| Compound | System | Theory | Remark | E_f + E_m (lowest formation energy, long-range migration barrier), q = +2 [eV] |
|---|---|---|---|---|
| oxygen vacancy (V_O) in amorphous InGaZnO4 quenched at 3 K/ps | 168-atom sample no. 8, Fermi level at the conduction band minimum, against ½O2 | r2SCAN | a learned potential made the glass; not checked against measurements; corrected for the glass's own relaxation | 3.63 |